Simulation summary

## SrO$_2$(001) (I4/mmm) with a Sr$_3$GeO(010) (Pnma) overlayer
r2SCAN+rVV10 results
work of interfacial separation: 0.763 J m⁻²
minimum interfacial distance: 2.41 Å
interface dipole potential step ΔV: 0.164 eV

## ZnAl$_2$O$_4$(110) (Fd$\bar{3}$m) with an Ag(110) (Fm$\bar{3}$m) overlayer
r2SCAN+rVV10 results
remark: this method failed a lab check: work of separation
work of interfacial separation: 0.935 J m⁻²